[HISS] MgCd7C4 in P-43m: DOS within ~0.4 eV of E_F = 0.047 states/eV per atom, largest normal-mode wavenumber at the simulation cell's Brillouin-zone center = 456.0 cm-1
[hybrid DFT (HSE06)] CaGeIn2Si in C2/m: DOS within ~0.4 eV of E_F = 0.094 states/eV per atom, excess enthalpy over a mechanical mixture of P-3m1 CaIn2Ge2 and P-3m1 CaIn2Si2 = 0.871 meV per atom
[rVV10] S2Se6Te2Zr5 in P3m1: DOS within ~0.4 eV of E_F = 0.274 states/eV per atom, polycrystalline shear modulus in the Voigt-Reuss-Hill approximation = 20.70 GPa, Hill Young's modulus E_H = 51.66 GPa, C11 = 96.39 GPa, C12 = 22.36 GPa, C13 = 12.88 GPa
[GFN1-xTB (tight binding)] Mo4S7Te in R3m: DOS within ~0.4 eV of E_F = 0.741 states/eV per atom